amorphous MoO3 with 4.1 OH/nm² (model of the native oxide on Mo), reaction C4H10O3P* + H2O → BuPO3H2 + OH* at a full inhibitor layer of butylphosphonic acid (bound by BuPO3H2 + OH* → PC4H10O3* + H2O; 3.4 per nm²), 1.46 nm² cell | rev-vdW-DF2//r2SCAN+rVV10 (remark: r2SCAN+rVV10 missed its lab check on layers' densities and losses; one patch of a glass that a learned potential made) | reaction energy (from the separated reactants to the separated products) 0.98 eV
bare Mo(110), reaction [C4H7O]* + MoF6 → F* + [C4H7O]MoF5* at a full inhibitor layer of butanal (bound by butanal → C4H7O* + ½ H2; 5.9 per nm²), 1.54 nm² cell, gas at 10 Pa | transition-state theory on optB88-vdW//r2SCAN+rVV10 (remark: not checked against measurements; each molecule is taken to wait as the bound ion; from a constrained structure, not a true saddle; other bonds change too; the adsorbed precursor is ionized, so this holds only at about one per cell; the product can fall back, so it assumes a further step that takes 1 s; the top may be a constrained point on the way into the layer; with estimated vibrations) | log10 of the net rate per site in s⁻¹, ignoring competing reactions (250 °C) -7.9 | log10 of the net rate per site in s⁻¹, ignoring competing reactions (400 °C) -7.0 | log10 of the net rate per site in s⁻¹, ignoring competing reactions (550 °C) -7.9
wurtzite CoO(0001) with 5.7 bridging OH per nm² (a model of cobalt's native oxide), reaction HfCp2Me2 → Hf(C5H5)2Me* + Me* (HfCp2Me2 = bis(cyclopentadienyl)dimethylhafnium), 1.40 nm² cell, gas at 10 Pa | transition-state theory on optB88-vdW//r2SCAN+rVV10 (remark: r2SCAN+rVV10 missed its lab check on sticking probabilities; a lower path may exist; this method nearly closes the oxide's gap) | log10 of the rate constant of the reaction from the adsorbed state in s⁻¹ (250 °C) 8.0
W(110), with half a layer of O in threefold hollows (2×1), reaction Hf(NMe2)4 → C8H23HfN4* + H* (by C-H scission, on the surface's metal atoms; Hf(NMe2)4 = tetrakis(dimethylamido)hafnium) at a full inhibitor layer of butanethiol (bound by BuSH → C4H9S* + ½ H2; 5.3 per nm²), less one molecule per cell,, 1.70 nm² cell | r2SCAN+rVV10 (remark: the reference layer relaxed to a lower form) | reacting C-H distance at the transition state 1.83 Å | reacting H-W distance at the transition state 1.93 Å | reacting C-W distance at the transition state 3.50 Å
Cu(100) (clean surface), reaction [C4H9S]* + HfCl4 → Cl* + [C4H9S]HfCl3 at a full inhibitor layer of butanethiol (bound by BuSH → C4H9S* + ½ H2; 5.9 per nm²), less one molecule per cell,, 1.01 nm² cell | rev-vdW-DF2//r2SCAN+rVV10 (remark: not checked against measurements; the reference layer relaxed to a lower form; the top may be a constrained point on the way into the layer) | transition-state energy (relative to the separated reactants) 0.55 eV
hydroxylated m-HfO2(-111) (2.3 terminal OH/nm², 2.3 bridging OH/nm²), reaction Ru(tmm)(CO)3 → Ru(tmm)(CO)2* + CO (Ru(tmm)(CO)3 = tricarbonyl(trimethylenemethane)ruthenium) at a full inhibitor layer of (dimethylamino)trimethylsilane (bound by SiMe3(NMe2) + H* → SiC3H9* + C2H7N; 3.1 per nm²), 1.31 nm² cell, gas at 10 Pa | transition-state theory on ωB97M-V//r2SCAN+rVV10 (remark: not checked against measurements; from a constrained structure, not a true saddle; with estimated vibrations) | Arrhenius activation energy of the reaction from the adsorbed state (250 °C) 4.53 eV | log10 of the rate constant of the reaction from the adsorbed state in s⁻¹ (250 °C) -30.8 | log10 of the reaction probability per collision (250 °C) -44.8
hydroxylated rutile SnO2(110), with 4.7 terminal OH and 4.7 bridging OH per nm², reaction O-H* + MoCl5 → O-MoCl4* + HCl, 1.29 nm² cell, gas at 10 Pa | transition-state theory on optB88-vdW//r2SCAN+rVV10 (remark: r2SCAN+rVV10 missed its lab check on sticking probabilities; includes a surface proton's move; other bonds change too; sensitive to the slab's thickness; the saddle may be that of another motion) | Arrhenius activation energy of the reaction from the adsorbed state (250 °C) 0.69 eV | log10 of the rate constant of the reaction from the adsorbed state in s⁻¹ (250 °C) 6.6
amorphous Al2O3 with 7.2 F per nm², reaction Ru(tmm)(CO)3 → Ru(tmm)(CO)2* + CO (Ru(tmm)(CO)3 = tricarbonyl(trimethylenemethane)ruthenium) at a full inhibitor layer of aniline (bound by aniline → aniline*; 0.9 per nm²), 1.11 nm² cell, gas at 10 Pa | transition-state theory on ωB97M-V//r2SCAN+rVV10 (remark: not checked against measurements; an unconfirmed saddle; one patch of a glass that a learned potential made; the slab has a lower form; with estimated vibrations) | log10 of the net rate per site in s⁻¹, ignoring competing reactions (150 °C) -13.6 | log10 of the net rate per site in s⁻¹, ignoring competing reactions (250 °C) -11.2 | log10 of the net rate per site in s⁻¹, ignoring competing reactions (350 °C) -9.5